Task: estimate the r2SCAN+U result for Na2MgMoO4 (Pmn21).
Answer: incompressibility 87 GPa